Computed values

Q: What does hybrid DFT (HSE06) give for Te substituting for As in CaMn2As2 (P-3m1) (1 in 12) (remark: doubtful: the k-mesh, or the interpolation on it, may be too coarse)?
A: The calculated max. energy gap near E_F is 0.861 eV and the net spin magnetic moment per cell is 0.500 Bohr magnetons.

Q: What does r2SCAN+SOC give for the (10-10) surface of Ca2Mg6Y (P6/mmm) (7.9 Å film)?
A: The WF is 3.4 eV.

Task: estimate the DFT (PBEsol) result for the (11-20) face of IrLa2Ca (R-3m) (6.2 Å thick film).
Answer: WF 2.9 eV

Q: What does r2SCAN+rVV10 give for Ni5LiCs4S8 (Pm) (close dopant pair) (remark: doubtful: it includes the strain energy of another functional's geometry)?
A: The defect–defect interaction energy (negative if attractive) is 0.626 eV.

Task: estimate the DFT (PBEsol) result for Ag5IrCa6 (C2/m).
Answer: electronic density of states near the Fermi level (within about 0.4 eV) 0.559 states/eV per atom

Q: What does PET-OMAD-S+D3(BJ) (machine-learned potential) give for the (11-20) surface of Rb2NaIrCl6 (P-3m1) (14.0 Å film)?
A: The γ_surf is 0.3 J/m^2.

Task: estimate the DFT (PBEsol) result for the (11-20) surface of ScTlGeBr6 (P312) (7.0 Å film).
Answer: E_vac − E_VBM 6.5 eV

Task: estimate the DFT (r2SCAN) result for a substitutional Au impurity at the Hg site in ZnHgMgS3 (C2) (substituted fraction x = 1/5).
Answer: substitutional energy 1.4 eV

Task: estimate the DFT (PBEsol) result for Zr4CN3 (P-3m1).
Answer: bulk modulus B_0 253 GPa

Q: What does DFT (LDA) give for Sb2SeTe2 (P2/m) (remark: doubtful: it includes the strain energy of another functional's geometry)?
A: The ΔE_f is -0.1 eV atom⁻¹.

Task: estimate the DFT (r2SCAN) result for In5Sb2PS3 (Pmm2).
Answer: ΔE_f -0.4 eV atom⁻¹

Q: What does r2SCAN+D4 give for an atomically thin sheet of ordered InGaSe2.5Te0.5 (Cm) (2-layer stack)?
A: The cleavage energy is 0.3 J/m^2.

Q: What does DFT (PBEsol) give for Au5CuSn6 (P-31m)?
A: The volume per atom is 22 A^3/atom.

Task: estimate the HISS result for paramontroseite VO2 (Pnma).
Answer: maximum spin magnetic moment on a single atom 0.870 Bohr magnetons

Q: What does DFT (PBEsol) give for a substitutional Cs impurity at the K site in Np2KSe6 (Immm) (substituted fraction x = 1/4)?
A: The electronic density of states near the Fermi level (within about 0.4 eV) is 1.365 states/eV per atom, the spin polarization ratio near the Fermi energy is 93.06 %, the net spin magnetic moment per cell is 25.65 Bohr magnetons and the maximum spin magnetic moment on a single atom is 3.136 Bohr magnetons.

Q: What does HSEsol give for CuAu (Pmma)?
A: The electronic density of states near the Fermi level (within about 0.4 eV) is 0.216 states/eV per atom.

Task: estimate the DFT (PBEsol) result for a neutral C vacancy in AlZr3CN (P-3m1) (36-atom host supercell).
Answer: average outward relaxation of the first-neighbor shell around the defect 0.066 Å and greatest distance moved by any host atom 0.070 Å

Q: What does DFT (r2SCAN) give for neutral Rh on the Au site (14-fold site) in Au3RhCa4 (R-3m) (32-atom host supercell)?
A: The average outward relaxation of the first-neighbor shell around the defect is -0.050 Å and the greatest distance moved by any host atom is 0.100 Å.

Task: estimate the DFT (r2SCAN) result for AuFrSe (Cmcm).
Answer: ΔE_f -0.9 eV atom⁻¹

Q: What does DFT (LDA) give for V2ZrB2 (I4/mmm) (remark: doubtful: it includes the strain energy of another functional's geometry)?
A: The ΔE_f is -0.7 eV atom⁻¹.

Q: What does mBEEF give for TiLaGe3 (P63/mmc)?
A: The electronic density of states near the Fermi level (within about 0.4 eV) is 0.305 states/eV per atom.

Q: What does DFT (LDA) give for the (0 1 0) face of Ca4PBr5 (C2/m) (4.2 Å thick film) (remark: doubtful: it includes the strain energy of another functional's geometry)?
A: The γ_surf is 0.5 J/m^2.

Q: What does DFT (r2SCAN) give for a (100) film of SrLa4Pt4 (about 10 Å thick (on the ordered crystal's own axes), with Sc for the outermost La)?
A: The electronic density of states near the Fermi level (within about 0.2 eV) is 0.701 states/eV per atom.

Task: estimate the DFT (r2SCAN) result for Fe4Se3S3 (R32).
Answer: electronic density of states near the Fermi level (within about 0.4 eV) 0.766 states/eV per atom, spin polarization ratio near the Fermi energy -35.75 % and maximum spin magnetic moment on a single atom 3.146 Bohr magnetons

Task: estimate the hybrid DFT (HSE06) result for a neutral V vacancy (next to 2 S, 2 Se and 8 V) in V5Se2S2 (C2/m) (27-atom cell, from the pure elements) (remark: doubtful: it includes the strain energy of another functional's geometry).
Answer: energy of formation 2.3 eV

Q: What does rVV10 give for a substitutional Bi impurity at the Te site in ordered Ga0.5Al0.5Te0.5S0.5 (P3m1) (substituted fraction x = 1/9) (remark: doubtful: the moment doesn't fit the electron count, so bands are partly filled on this k-mesh)?
A: The net spin magnetic moment per cell is 0.555 Bohr magnetons and the maximum spin magnetic moment on a single atom is 0.088 Bohr magnetons.

Task: estimate the r2SCAN+D3(BJ)-ATM result for Mo substituting for Bi in Ba2BiTaO6 (R-3) (1 in 4).
Answer: substitutional energy -1.4 eV

Q: What does DFT (r2SCAN) give for the (0 0 1) face of CoZrGe (Pnma) (10.7 Å thick film)?
A: The γ_surf is 2.5 J/m^2.

Q: What does HSEsol give for Al5PdZr (P4/mmm)?
A: The electronic density of states near the Fermi level (within about 0.4 eV) is 0.315 states/eV per atom.

Task: estimate the WC result for the (0 0 1) face of GaMg8 (I4/mmm) (8.8 Å thick film) (remark: doubtful: it includes the strain energy of another functional's geometry).
Answer: γ_surf 0.9 J/m^2

Q: What does BLYP give for CoMgLi2F6 (R3)?
A: The calculated energy gap between occupied and unoccupied states is 0.543 eV.

Q: What does SOGGA give for GaScY (P4/nmm) (remark: doubtful: it includes the strain energy of another functional's geometry)?
A: The ΔE_f is -0.5 eV atom⁻¹.